Simulation summary

Calculations on Au2GaBi (C2/m) with r2SCAN yield a calculated VBM–CBM gap of 0.00 eV.